The (100) surface of NiZnSn8 [C222] (9.7 Å film) was studied in PBE, where its mean distance to the nearest neighbour equals 2.672 Å, its distance between the film's outermost nuclei equals 8.892 Å and its shortest distance between two atoms equals 2.584 Å. Within PBEsol, an antifluorite Li2Se(111) slab (film 17.2 angstroms in thickness) is found to have a mean distance to the nearest neighbour of 2.569 Å, a distance between the film's outermost nuclei of 15.21 Å and a shortest distance between two atoms of 2.529 Å. a LiBaBi(11-20) slab [P-6m2] (film 12.1 angstroms in thickness) was studied in PBEsol, where its mean distance to the nearest neighbour equals 2.981 Å, its distance between the film's outermost nuclei equals 9.642 Å and its shortest distance between two atoms equals 2.660 Å. a RhNiAs(100) slab [P4/nmm] (film 5.3 angstroms in thickness) was studied in PBEsol, where its mean distance to the nearest neighbour equals 2.353 Å, its distance between the film's outermost nuclei equals 3.665 Å and its shortest distance between two atoms equals 2.314 Å. The (110) surface of LaAg2 [Imma] (10.0 Å film) was studied in PBEsol, where its mean distance to the nearest neighbour equals 2.875 Å, its distance between the film's outermost nuclei equals 9.151 Å and its shortest distance between two atoms equals 2.756 Å. Within PBE, a Zr2CN(10-10) slab [R-3m] (film 3.8 angstroms in thickness) is found to have a mean distance to the nearest neighbour of 2.140 Å, a distance between the film's outermost nuclei of 2.352 Å and a shortest distance between two atoms of 2.106 Å. A slab model of the (110) surface of ordered Ga0.5Al0.5N (roughly 8 Å in thickness, a {100} face of the cubic parent, outermost aluminum substituted with boron) was studied in PBEsol, where its mean distance to the nearest neighbour equals 1.867 Å, its height between the outermost atoms equals 6.400 Å and its distance from a replaced site to the nearest atom of the rest of the film equals 1.494 Å. Within PBE, a PtNiGe2(010) slab [Pmc21] (film 12.1 angstroms in thickness) is found to have a mean distance to the nearest neighbour of 2.420 Å, a distance between the film's outermost nuclei of 10.69 Å and a shortest distance between two atoms of 2.392 Å.